- Ag [Fm-3m], (111) surface, 7.0 Å film: SCC-DFTB (tight binding) surface energy γ 1.1 J m⁻² [experimental value: Ag (Fm-3m): mean surface energy = 1.13 J/m² (solid-vapor interface)]
- MgZnO2 [P3m1], (11-20) surface, 8.2 Å film: HSE06@PBE ionisation energy 7.2 eV